First-principles data

Ni2 Sb3 Te1 (P21, monoclinic) / r2SCAN / net magnetic moment μ: 0.00 μB/atom
Y3SbSe6 (C2/m) / r2SCAN+rVV10 / ΔHf: -1.66 eV atom⁻¹
Ga1 Ho1 Mg1 (P-62m, hexagonal) / r2SCAN (remark: 4f levels left out) / calculated band gap: 0.00 eV
NiCrF6 (R-3) / r2SCAN / calculated density: 4.09 g/cm³ / ΔE vs. competing phases: -46 meV/atom / atomisation energy per atom: 4.25 eV atom⁻¹
aluminum vanadate (Pnnm, orthorhombic) / r2SCAN / calculated Eg (direct): 3.76 eV
I5 Li4 Tl1 (I4/m, tetragonal) / r2SCAN+rVV10 / calculated density: 4.72 g/cm³ / ΔE vs. competing phases: 51 meV/atom / atomisation energy per atom: 2.80 eV atom⁻¹
potassium tetrafluoromanganate(III) (C2/m, monoclinic) / r2SCAN+U+rVV10 / calculated density: 3.21 g/cm³
Al1 H6 Li2 Na1 (R3, rhombohedral) / r2SCAN / calculated Eg (direct): 4.55 eV
Nb1 O4 Ti1 (Cmmm, orthorhombic) / r2SCAN / maximum atomic magnetic moment μ_max: 0.28 Bohr magnetons / magnetization: 0.14 T / modulus of the electron spin polarization P(EF): 71 % / ferromagnetic stabilization energy relative to the lowest competing magnetic order: 12 meV per magnetic atom
Li1 O6 Os1 Ra2 (Fm-3m, cubic) / r2SCAN / maximum atomic magnetic moment μ_max: 0.45 Bohr magnetons / magnetization: 0.08 T / modulus of the electron spin polarization P(EF): 92 % / ferromagnetic stabilization energy relative to the lowest competing magnetic order: 17 meV per magnetic atom
Ba2 Eu1 O3 (R-3m, rhombohedral) / r2SCAN+rVV10 / ΔHf: -2.90 eV atom⁻¹
Mo2 O4 Sr1 (P21/m, monoclinic), element: Mo / PET-OMat, harmonic, on a structure that the potential relaxed and DFT didn't / 1D u_rms (Mo, 298 K, ML potential): 0.067 Å
Fe1 Li3 Nb1 O5 (Cm, monoclinic) / HSE06 / net magnetic moment μ: 0.00 μB/atom
Al1 As2 K1 S5 (C2, monoclinic) / HSE06 / calculated Eg (direct): 3.46 eV
B5 Co1 Ta1 V1 (Amm2, orthorhombic) / r2SCAN / ΔHf: -0.62 eV atom⁻¹
RbErO2 (R-3m) / r2SCAN (remark: 4f moments left out) / net magnetic moment μ: 0.00 μB/atom